DFT results

silver hexafluoroarsenate in R$\bar{3}$ | DD-RSH-CAM | calculated E$_g$ (DD-RSH-CAM) 8.35 eV